First-principles data

Task: estimate the r2SCAN on HSE06 geometries result for Co on Hf's site in HfZrO4 (Pc) (polar orthorhombic phase, Hf and Zr in alternate (001) planes, charge 0, spin 5/2, about C1 symmetry, nucleus: Co with 6 O at 1.96 to 2.09 Å, part of the defect and with the most spin) (remark: transition-metal guests' couplings missed their lab check; a lower, rearranged state exists; the orbital term is left out, and may be large; in a test radical the isotropic part was over 25% off the all-electron value).
Answer: isotropic ⁵⁹Co hyperfine coupling a -125 MHz and axial ⁵⁹Co hyperfine coupling b (A∥ = a + 2b) 23.6 MHz

Task: estimate the HSE06 hybrid DFT result for Co on Si's site in zinc-blende SiGe (F-43m) (an ordered alloy, charge 0, spin 1/2, about C3v symmetry, nucleus: Co with 4 Ge at 2.35 to 2.40 Å, part of the defect and with the most spin) (remark: transition-metal guests' couplings missed their lab check; may be spin-contaminated; the orbital term is left out, and may be large).
Answer: isotropic ⁵⁹Co hyperfine coupling a -116 MHz and axial ⁵⁹Co hyperfine coupling b (A∥ = a + 2b) 58.8 MHz

Task: estimate the PBEsol on HSE06 geometries result for the Zn_Si–Co_i pair in c-silicon (charge 0, spin 1/2, about Cs symmetry, nucleus: Co with 1 Zn at 2.40 Å and 9 Si at 2.46 to 2.84 Å, part of the defect and with the most spin) (remark: transition-metal guests' couplings missed their lab check; the ground state is unsure; may be spin-contaminated; the orbital term is left out, and may be large).
Answer: isotropic ⁵⁹Co hyperfine coupling a -132 MHz and axial ⁵⁹Co hyperfine coupling b (A∥ = a + 2b) -50.7 MHz

Q: What does PBEsol on HSE06 geometries give for the point defect Co_i in α-aluminium oxide (charge +2, spin 3/2, about Ci symmetry, nucleus: Co with 6 O at 1.98 to 1.99 Å and 2 Al at 2.25 Å, part of the defect and with the most spin) (remark: transition-metal guests' couplings missed their lab check; the orbital term is left out, and may be large)?
A: The isotropic ⁵⁹Co hyperfine coupling a is -135 MHz and the axial ⁵⁹Co hyperfine coupling b (A∥ = a + 2b) is -45.1 MHz.

Task: estimate the r2SCAN on HSE06 geometries result for the point defect Co_Ti in anatase titania (I41/amd) (charge +1, spin 1, about Cs symmetry, nucleus: Co with 6 O at 1.77 to 1.94 Å, part of the defect and with the most spin) (remark: transition-metal guests' couplings missed their lab check; a lower, rearranged state exists; the orbital term is left out, and may be large; in a test radical the isotropic part was over 25% off the all-electron value).
Answer: isotropic ⁵⁹Co hyperfine coupling a -86.6 MHz and axial ⁵⁹Co hyperfine coupling b (A∥ = a + 2b) -55.1 MHz

Q: What does r2SCAN on HSE06 geometries give for Co on Mg's site in MgO (Fm-3m) (charge 0, spin 3/2, about D2h symmetry, nucleus: Co with 6 O at 2.12 to 2.13 Å, part of the defect and with the most spin) (remark: transition-metal guests' couplings missed their lab check; the orbital term is left out, and may be large; in a test radical the isotropic part was over 25% off the all-electron value)?
A: The isotropic ⁵⁹Co hyperfine coupling a is -146 MHz and the axial ⁵⁹Co hyperfine coupling b (A∥ = a + 2b) is -30.9 MHz.

Q: What does r2SCAN on HSE06 geometries give for the point defect Co_B in boron nitride (F-43m) (charge -1, spin 3/2, about Td symmetry, nucleus: Co with 4 N at 1.82 Å, part of the defect and with the most spin) (remark: transition-metal guests' couplings missed their lab check; the orbital term is left out, and may be large; in a test radical the isotropic part was over 25% off the all-electron value)?
A: The isotropic ⁵⁹Co hyperfine coupling a is -75.6 MHz and the axial ⁵⁹Co hyperfine coupling b (A∥ = a + 2b) is 0.00 MHz.